Calculated properties

TiTaWMo (space group F-43m), neutral antisite molybdenum on the tungsten sublattice (Mo_W), 32-atom supercell, referenced to the pure elements by PBEsol -> formation energy E_f -0.23 eV
WCrB (space group Immm), neutral tungsten-site vacancy (V_W), 30-atom supercell, referenced to the pure elements by HSE06 (remark: doubtful: it includes the strain energy of another functional's geometry) -> formation energy E_f 4.32 eV
Sn3Sb4 (space group P-43m), neutral tin-site vacancy (V_Sn), Sb-rich limit, 28-atom supercell by PBEsol -> formation energy E_f 2.16 eV
RbC2N2I3 (space group Pmmn), neutral N vacancy, 32-atom cell, from the pure elements by mBEEF (remark: doubtful: it includes the strain energy of another functional's geometry) -> formation energy E_f 3.90 eV
Al3P2As (space group P3m1), neutral hydrogen interstitial defect (H_i), 24-atom supercell, referenced to the pure elements by PBEsol -> formation energy E_f 1.81 eV
Y5Ir2Pb (space group Fmmm), neutral yttrium-site vacancy (V_Y) (site 2 of 3), 32-atom supercell, referenced to the pure elements by PET-OMAD-S (machine-learned potential) -> formation energy E_f 2.44 eV
HfZr3S6Se2 (space group P1), neutral Li interstitial, 24-atom cell, from the pure elements by HSE06+D3(BJ) (remark: doubtful: it includes the strain energy of another functional's geometry) -> formation energy E_f -1.97 eV
MgPb3S3Se (space group R3m), neutral antisite magnesium on the lead sublattice (Mg_Pb) (site 1 of 3), 32-atom supercell, referenced to the pure elements by PBEsol -> formation energy E_f -1.41 eV
Nb4C2SiSn (space group P-6m2), neutral antisite silicon on the tin sublattice (Si_Sn), 32-atom supercell, referenced to the pure elements by r2SCAN+SOC -> formation energy E_f 0.03 eV
Y6Rh5Pd (space group Cmmm), neutral yttrium-site vacancy (V_Y) (next to 2 Pd and 6 Rh), 36-atom supercell, referenced to the pure elements by PET-OMat-S (machine-learned potential) -> formation energy E_f 2.87 eV
TiBr2 (space group C2/m), neutral titanium interstitial (Ti_i), Ti-rich limit, 36-atom supercell by GAM (remark: doubtful: it includes the strain energy of another functional's geometry) -> formation energy E_f 3.25 eV
InGa4AlAs6 (space group Pm), neutral indium-site vacancy (V_In), 48-atom supercell, referenced to the pure elements by PET-MAD-S 1.6+D3(BJ) (machine-learned potential) -> formation energy E_f 3.18 eV